* Sc2MoO6 (P321), ion: O, by: vacancy, directions: 1: a learned potential (on structures that it relaxed and DFT didn't) migration barrier for O by vacancies along the easiest path, by a learned potential 1.34 eV
* tetragonal Ga$_{2}$BiSe$_{4}$ (P4/nnc, No. 126), temperature: 900, bands: hse06, carriers: electrons, doping: 19: r²SCAN's bands fitted to HSE06's (without spin-orbit coupling) band gap of the bands used, in HSE06 2.65 eV
* PbGeTeO6 (P312): r²SCAN lattice thermal conductivity in its best direction at 300 K by the Boltzmann equation in r2SCAN 6.80 W/(m K)
* orthorhombic Ti$_{4}$BaO$_{9}$ (Pmmn, No. 59): a fit to the RPA's screening (on r²SCAN's bands) inverse range of the screening 1.39 Å⁻¹
* monoclinic HgAg$_{2}$GeTe$_{3}$S(20-1) (Cm, No. 8): r²SCAN surface energy 0.28 J/m2
* YAgSb2 (P4/nmm): r²SCAN root-mean-square Fermi velocity 8.21 10⁵ m/s, plasma frequency along a 5.33 eV, plasma frequency along b 5.33 eV, plasma frequency along c 1.93 eV
* tetragonal V$_{2}$SnO$_{6}$ (P4$_{2}$/mnm, No. 136): r²SCAN volume 10.5 Å³/atom
* InAl2N3 (Cmc21): HSE06 lattice thermal conductivity along a at 300 K by the Boltzmann equation in HSE06 65.69 W/(m K), lattice thermal conductivity along b at 300 K by the Boltzmann equation in HSE06 68.10 W/(m K), lattice thermal conductivity along c at 300 K by the Boltzmann equation in HSE06 68.44 W/(m K), free path beyond which half of the heat is carried at 300 K by the Boltzmann equation in HSE06 819.9 nm, mean lattice thermal conductivity with one isotope of each element at 300 K by the Boltzmann equation in HSE06 67.61 W/(m K), share of the heat-carrying phonons' scattering that is by four-phonon collisions at 300 K by the Boltzmann equation in HSE06 2.6 %
* trigonal GeIBr (P-3m1, No. 164): a calculation of effective masses (r²SCAN on HSE06+D3's structure, without spin-orbit coupling) mean hole mass 1.40 mₑ, hole mass in the lightest direction 1.40 mₑ, hole mass in the heaviest direction 1.41 mₑ, density-of-states mass of the holes 6.82 mₑ, holes' distance to the next band at their edge 0.30 eV, holes' least distance to the next band, among the states near their edge 0.05 eV
* monoclinic W$_{2}$BaO$_{6}$ (C2/m, No. 12): r²SCAN+U bulk modulus 91 GPa
* Bi2O2(SO3) (P1): HSE06 computed band gap 3.22 eV
* Ni3InN (Pm-3m), (111) surface, no spin: r²SCAN surface energy 1.47 J/m2
* hexagonal InY$_{2}$N (P6$_{3}$/mmc, No. 194): r²SCAN volume 21.2 Å³/atom
* tetragonal Bi$_{3}$Mg$_{4}$Rb(001) (P4/mmm, No. 123): r²SCAN+rVV10 (remark: may be polar) surface energy 0.45 J/m2
* cubic BAs (F-43m, No. 216): PBEsol magnetic moment 0.00 μB/atom
* rhombohedral Ti$_{5}$CN$_{4}$ (R-3m, No. 166): r²SCAN phonon-limited resistivity at 300 K along the best direction in r2SCAN 18.84 μΩ cm
* orthorhombic V$_{6}$Si$_{5}$ (Ibam, No. 72): r²SCAN least Grüneisen parameter of a zone-centre line above 50 cm⁻¹ -0.12, highest zone-centre line's Grüneisen parameter 1.41, highest zone-centre line's slope with pressure 4.05 cm⁻¹ per GPa, highest vibration at Γ, without the longitudinal shift 515 cm⁻¹, highest Raman-active line's slope with pressure 4.05 cm⁻¹ per GPa, bulk modulus under hydrostatic pressure 179 GPa
* hexagonal PtSrO$_{3}$ (P6$_{3}$mc, No. 186): r²SCAN formation energy -1.66 eV/atom
* LaWN3 (R3c): r²SCAN+rVV10 lattice thermal conductivity along a at 300 K by the Boltzmann equation in r2SCAN 7.73 W/(m K), lattice thermal conductivity along b at 300 K by the Boltzmann equation in r2SCAN 7.73 W/(m K), lattice thermal conductivity along c at 300 K by the Boltzmann equation in r2SCAN 7.17 W/(m K), free path beyond which half of the heat is carried at 300 K by the Boltzmann equation in r2SCAN 12.5 nm, mean lattice thermal conductivity with one isotope of each element at 300 K by the Boltzmann equation in r2SCAN 7.56 W/(m K), share of the heat-carrying phonons' scattering that is by four-phonon collisions at 300 K by the Boltzmann equation in r2SCAN 5.2 %
* Ta3AlC (Cmcm): r²SCAN magnetic moment 0.00 μB/atom
* monoclinic Pt$_{2}$Se$_{3}$(20-1) (C2/m, No. 12): r²SCAN surface energy 0.18 J/m2
* cubic V$_{4}$GaS$_{8}$ (F-43m, No. 216): r²SCAN depth of absorption at 30.4 nm by TDDFT 87.3 nm, depth of absorption at 58.4 nm by TDDFT 10.2 nm, reflectance at 30.4 nm by TDDFT 0.13 %, reflectance at 58.4 nm by TDDFT 23.1 %
* cuspidine-type Ga$_{2}$Gd$_{4}$O$_{9}$: HSE06 volume 14.5 Å³/atom
* hexagonal CuLi$_{2}$As (P6$_{3}$/mmc, No. 194): r²SCAN magnetic moment 0.00 μB/atom
* monoclinic RbO$_{3}$ (P2$_{1}$/c, No. 14): r²SCAN, with HSE06's ε∞ highest vibration at Γ, with the longitudinal shift 1087 cm⁻¹, static birefringence 0.324
* zinc blende ZnSe (F-43m, No. 216): r²SCAN electronic permittivity by r2SCAN 6.40 [experiment: electronic permittivity 5.7]
* layered NbLiO$_{2}$: r²SCAN electronic permittivity by r2SCAN 8.26
* hexagonal GaInSe$_{3}$ (P6$_{1}$, No. 169): r²SCAN+rVV10 bulk modulus 33 GPa
* monoclinic NbInO$_{4}$ (P2/c, No. 13): ensemble Monte Carlo (on r²SCAN's valleys corrected by HSE06) (remark: with couplings borrowed from higher states) fall of the electrons' velocity between the field of its maximum and twice that field 8 %, maximum drift velocity of electrons 0.63 10⁷ cm/s, field at which electrons reach 90% of their maximum velocity 410 kV/cm, electron mobility along the field by Monte Carlo 32 cm²/(V s), mean energy of electrons at 300 kV/cm 0.065 eV, mean velocity of electrons over their first 50 nm at 300 kV/cm 0.50 10⁷ cm/s
* Cd3ZnO4 (Pmn21): r²SCAN formation energy -1.29 eV/atom
* Sc2PdAl (P4/mmm), (110) surface: r²SCAN surface energy 1.42 J/m2
* SnAsTe3 (R3m): optB88-vdW magnetic moment 0.00 μB/atom